## CuLiN₄P₂ (P222₁, No. 17)
HSE06 results
calculated smallest direct gap: 3.58 eV

## As₂Lu₃MoY₃(112̄0) slab (P6̄2m, No. 189)
PBEsol results
surface energy σ: 1.1 J/m^2

## BiLaMgO₆Ti (R3, No. 146)
r²SCAN results
volume: 12 Å^3/atom

## Al₂Mn₃Sn (P4/mmm, No. 123)
r²SCAN results
remark: the magnetic order is undecided
largest local moment: 3.49 Bohr magnetons
saturation magnetic polarisation J_s: 0.00 T
absolute value of the spin polarization at E_F: 0.00 %
energy gain of the FM state over the most stable alternative spin configuration: -84.2 meV per magnetic atom

## LiO₆Rh₃(001) slab (I4₁/amd, No. 141)
RPBE results
RPBE adsorption energy of O: 1.92 eV
RPBE adsorption energy of Cl: -0.17 eV
difference in energy of adsorption (O minus Cl) at the GGA-RPBE level: 2.08 eV

## B3ON2F (P1)
r2SCAN+rVV10 results
volume: 10 Å^3/atom

## Bi3O4I (Pna21)
r2SCAN+rVV10 results
volume: 21 Å^3/atom

## CoN₂Ta (R3̄m, No. 166)
r²SCAN results
volume: 12 Å^3/atom

## B₃CSc₂ (Pmma, No. 51)
r²SCAN results
calculated bandgap: 0.0 eV

## Ru₃Ti₂Zr (Cmmm, No. 65)
r²SCAN results
average formation energy E_f for a vacancy set: 2.26 eV

## In₂Mn (P4/mmm, No. 123)
r²SCAN results
net magnetization: 0.0 μB per atom

## CsS₃Sc₂(0001) slab (P3̄m1, No. 164)
LDA results
surface energy σ: 0.5 J/m^2

## V5ReSi2 (P-4m2)
r²SCAN results
ΔH_f: -0.6 eV atom⁻¹

## LiMnPd₁₄S₁₆(011) slab (Cm, No. 8)
r²SCAN results
surface energy σ: 0.9 J/m^2

## CoIr₃Li₅ (P6̄2m, No. 189)
r²SCAN results
remark: the magnetic order is undecided
net magnetization: 0.3 μB per atom

## Ti2GeO6 (P42/mnm)
the study of doping limits (r2SCAN, against HSE06's band edges) results
p-type doping limit relative to the valence band maximum: 1.15 eV
E_CBM − E_pin for n-type doping: -0.26 eV